amorphous InGaZnO4 (a-InGaZnO4), O atom (bonded to 2 In and 3 Zn; to 1 In and 3 Zn without the defect; 3.28 Å from the defect) at interstitial H (charge -1; as a hydroxyl; nearest metals Zn at 2.4 Å, Zn at 2.5 Å, Ga at 2.5 Å, Ga at 2.5 Å and In at 2.8 Å) by r2SCAN (remark: such values missed their lab check; a learned potential made the glass; metals trap two of the electrons, and in HSE06 such forms are almost never as stable as charge +1) => ¹⁷O C_Q 2.78 MHz, asymmetry parameter η of the electric field gradient tensor 0.54